AlBa3H2NO3 (Fmm2), (110) surface plane | band alignment in G0W0 (on r2SCAN's bands) (remark: a learned potential puts a cut that couldn't be used 0.07 J/m² lower) | E_vac − E_VBM (G0W0, lowest-energy surface): 5.51 eV | electron affinity from one-shot GW: 0.29 eV